[r2SCAN meta-GGA] CrFe2K2Se4 in C2/m: electron density of states mass = 8.9 m_e, effective density of conduction states at 300 K = 6.7e+20 per cm³, distance to the next conduction band of its spin = 0.14 eV, hole mass = 0.96 m_e, hole density of states mass = 2.4 m_e, effective density of valence states at 300 K = 9.1e+19 per cm³
[r2SCAN+U] NiBiNaO4 in Imma: electron density of states mass = 0.53 m_e, effective density of conduction states at 300 K = 9.6e+18 per cm³, distance to the next conduction band of its spin = 1.04 eV, hole mass = 2.4 m_e, hole density of states mass = 7.7 m_e, effective density of valence states at 300 K = 5.3e+20 per cm³
[r2SCAN+rVV10] Cd2Mg2KAs3 in R-3m: electron density of states mass = 0.085 m_e, effective density of conduction states at 300 K = 6.2e+17 per cm³, distance to the next conduction band = 0.21 eV, hole mass = 0.40 m_e, hole density of states mass = 0.91 m_e, effective density of valence states at 300 K = 2.2e+19 per cm³
[r2SCAN+rVV10] FrNaCdSe2 in I-4m2: electron density of states mass = 0.19 m_e, effective density of conduction states at 300 K = 2.1e+18 per cm³, distance to the next conduction band = 1.95 eV, hole mass = 1.2 m_e, hole density of states mass = 1.4 m_e, effective density of valence states at 300 K = 4.3e+19 per cm³
[r2SCAN meta-GGA] Rb2CrMoN4 in R3: electron density of states mass = 1.0 m_e, effective density of conduction states at 300 K = 2.5e+19 per cm³, distance to the next conduction band of its spin = 0.00 eV, hole mass = 1.0 m_e, hole density of states mass = 2.7 m_e, effective density of valence states at 300 K = 1.1e+20 per cm³
[r2SCAN meta-GGA] Mg2SrH6 in P4/mmm: electron density of states mass = 0.79 m_e, effective density of conduction states at 300 K = 1.8e+19 per cm³, distance to the next conduction band = 1.84 eV, hole mass = 0.68 m_e, hole density of states mass = 1.1 m_e, effective density of valence states at 300 K = 3e+19 per cm³
[r2SCAN+U+rVV10] FeZrBr7 in Pc: electron density of states mass = 14 m_e, effective density of conduction states at 300 K = 1.3e+21 per cm³, distance to the next conduction band of its spin = 0.00 eV, hole mass = 15 m_e, hole density of states mass = 12 m_e, effective density of valence states at 300 K = 9.8e+20 per cm³
[r2SCAN meta-GGA] PbCu2SiS4 in P3221: electron density of states mass = 3.2 m_e, effective density of conduction states at 300 K = 1.5e+20 per cm³, distance to the next conduction band = 0.00 eV, hole mass = 1.3 m_e, hole density of states mass = 1.3 m_e, effective density of valence states at 300 K = 3.6e+19 per cm³
[r2SCAN+rVV10] In2RaPo4 in I422: electron density of states mass = 0.20 m_e, effective density of conduction states at 300 K = 2.3e+18 per cm³, distance to the next conduction band = 1.86 eV, hole mass = 0.29 m_e, hole density of states mass = 0.52 m_e, effective density of valence states at 300 K = 9.5e+18 per cm³
[r2SCAN+U] NaUO2(CO3) in Pmn21: electron density of states mass = 22 m_e, effective density of conduction states at 300 K = 2.5e+21 per cm³, distance to the next conduction band of its spin = 0.00 eV, hole density of states mass = 24 m_e, effective density of valence states at 300 K = 3e+21 per cm³, distance to the next valence band of its spin = 0.00 eV
[r2SCAN+rVV10] CrAgSrTe3 in P21/m: electron density of states mass = 1.2 m_e, effective density of conduction states at 300 K = 3.5e+19 per cm³, distance to the next conduction band of its spin = 0.18 eV, hole mass = 0.42 m_e, hole density of states mass = 0.65 m_e, effective density of valence states at 300 K = 1.3e+19 per cm³
[r2SCAN+U] Fe5O7F3 in Pmn21: electron density of states mass = 4.3 m_e, effective density of conduction states at 300 K = 2.2e+20 per cm³, distance to the next conduction band of its spin = 0.29 eV, hole mass = 2.6 m_e, hole density of states mass = 3.6 m_e, effective density of valence states at 300 K = 1.7e+20 per cm³
[r2SCAN+U+rVV10] Rb2LiTiBr6 in C2/m: electron density of states mass = 2.2 m_e, effective density of conduction states at 300 K = 8e+19 per cm³, distance to the next conduction band of its spin = 0.06 eV, distance to the conduction bottom of the other spin = 0.70 eV, hole mass = 3.7 m_e, hole density of states mass = 2.8 m_e
[r2SCAN meta-GGA] BaCuCO3F2 in Pbcm: electron density of states mass = 9.5 m_e, effective density of conduction states at 300 K = 7.4e+20 per cm³, distance to the next conduction band of its spin = 0.00 eV, distance to the conduction bottom of the other spin = 3.63 eV, hole mass = 2.7 m_e, hole density of states mass = 4.4 m_e
[r2SCAN+rVV10] AuKFrSb in P21/m: electron density of states mass = 0.45 m_e, effective density of conduction states at 300 K = 7.6e+18 per cm³, distance to the next conduction band = 0.70 eV, hole mass = 1.2 m_e, hole density of states mass = 1.2 m_e, effective density of valence states at 300 K = 3.4e+19 per cm³
[r2SCAN+rVV10] Bi6Ca8Sr in R-3: electron density of states mass = 1.8 m_e, effective density of conduction states at 300 K = 6.2e+19 per cm³, distance to the next conduction band = 0.08 eV, hole mass = 0.39 m_e, hole density of states mass = 0.73 m_e, effective density of valence states at 300 K = 1.6e+19 per cm³
[r2SCAN+rVV10] In2CdBr4 in Pbam: electron density of states mass = 1.2 m_e, effective density of conduction states at 300 K = 3.2e+19 per cm³, distance to the next conduction band = 0.00 eV, hole mass = 0.84 m_e, hole density of states mass = 1.3 m_e, effective density of valence states at 300 K = 3.9e+19 per cm³
[r2SCAN+rVV10] Bi2TbK3Te6 in C2/m: electron density of states mass = 0.88 m_e, effective density of conduction states at 300 K = 2.1e+19 per cm³, distance to the next conduction band = 0.35 eV, hole mass = 1.0 m_e, hole density of states mass = 5.7 m_e, effective density of valence states at 300 K = 3.4e+20 per cm³
[r2SCAN+rVV10] Bi4RuCl2 in I4/m: electron density of states mass = 2.0 m_e, effective density of conduction states at 300 K = 6.8e+19 per cm³, distance to the next conduction band = 0.30 eV, hole mass = 3.1 m_e, hole density of states mass = 6.9 m_e, effective density of valence states at 300 K = 4.5e+20 per cm³
[r2SCAN+rVV10] C9H13CuN4S4 in P-1: electron density of states mass = 13 m_e, effective density of conduction states at 300 K = 1.1e+21 per cm³, distance to the next conduction band = 0.00 eV, hole mass = 6.4 m_e, hole density of states mass = 5.4 m_e, effective density of valence states at 300 K = 3.2e+20 per cm³
[r2SCAN+U] CrNiF6 in R-3: electron density of states mass = 11 m_e, effective density of conduction states at 300 K = 8.9e+20 per cm³, distance to the next conduction band of its spin = 2.48 eV, distance to the conduction bottom of the other spin = 1.62 eV, hole mass = 15 m_e, hole density of states mass = 21 m_e
[r2SCAN+rVV10] La2ZnSe4 in Fd-3m: electron density of states mass = 0.23 m_e, effective density of conduction states at 300 K = 2.8e+18 per cm³, distance to the next conduction band = 1.55 eV, hole mass = 1.4 m_e, hole density of states mass = 3.3 m_e, effective density of valence states at 300 K = 1.5e+20 per cm³
[r2SCAN+U] MnFeP2O8 in P21/m: electron density of states mass = 3.3 m_e, effective density of conduction states at 300 K = 1.5e+20 per cm³, distance to the next conduction band of its spin = 0.35 eV, hole mass = 1.7 m_e, hole density of states mass = 3.4 m_e, effective density of valence states at 300 K = 1.6e+20 per cm³
[r2SCAN meta-GGA] VNp3K2O12 in C2/m: electron density of states mass = 1.7 m_e, effective density of conduction states at 300 K = 5.7e+19 per cm³, distance to the next conduction band of its spin = 0.03 eV, distance to the conduction bottom of the other spin = 0.22 eV, hole mass = 2.1 m_e, hole density of states mass = 2.6 m_e
[r2SCAN+rVV10] VNp2K2S6 in C2/m: electron density of states mass = 11 m_e, effective density of conduction states at 300 K = 9.1e+20 per cm³, distance to the next conduction band of its spin = 0.00 eV, distance to the conduction bottom of the other spin = 0.87 eV, hole mass = 9.0 m_e, hole density of states mass = 4.6 m_e
[r2SCAN+rVV10] C8H10N6O5 in P21: electron density of states mass = 13 m_e, effective density of conduction states at 300 K = 1.1e+21 per cm³, distance to the next conduction band = 0.00 eV, hole mass = 5.9 m_e, hole density of states mass = 7.6 m_e, effective density of valence states at 300 K = 5.3e+20 per cm³
[r2SCAN meta-GGA] GeIrTe in P21: electron density of states mass = 2.0 m_e, effective density of conduction states at 300 K = 7.2e+19 per cm³, distance to the next conduction band = 0.12 eV, hole mass = 0.49 m_e, hole density of states mass = 1.6 m_e, effective density of valence states at 300 K = 5.2e+19 per cm³
[r2SCAN+rVV10] KAuGeS3 in P21/c: electron density of states mass = 2.2 m_e, effective density of conduction states at 300 K = 8e+19 per cm³, distance to the next conduction band = 0.02 eV, hole mass = 4.0 m_e, hole density of states mass = 4.1 m_e, effective density of valence states at 300 K = 2.1e+20 per cm³
[r2SCAN+rVV10] K3CeHo2S6 in C2/m: electron density of states mass = 1.1 m_e, effective density of conduction states at 300 K = 2.8e+19 per cm³, distance to the next conduction band of its spin = 0.16 eV, distance to the conduction bottom of the other spin = 0.07 eV, hole density of states mass = 21 m_e, effective density of valence states at 300 K = 2.4e+21 per cm³
[r2SCAN meta-GGA] Ru3Ba4PoO12 in C2/m: electron density of states mass = 6.7 m_e, effective density of conduction states at 300 K = 4.4e+20 per cm³, distance to the next conduction band of its spin = 0.00 eV, hole mass = 11 m_e, hole density of states mass = 12 m_e, effective density of valence states at 300 K = 1e+21 per cm³
[r2SCAN+U] VTa2Ra3O9 in P-3m1: electron density of states mass = 3.4 m_e, effective density of conduction states at 300 K = 1.6e+20 per cm³, distance to the next conduction band of its spin = 0.04 eV, hole mass = 3.0 m_e, hole density of states mass = 6.2 m_e, effective density of valence states at 300 K = 3.8e+20 per cm³
[r2SCAN+rVV10] C16H32CoN2O16P4 in P-1: electron density of states mass = 12 m_e, effective density of conduction states at 300 K = 9.9e+20 per cm³, distance to the next conduction band of its spin = 1.22 eV, distance to the conduction bottom of the other spin = 1.40 eV, hole density of states mass = 13 m_e, effective density of valence states at 300 K = 1.1e+21 per cm³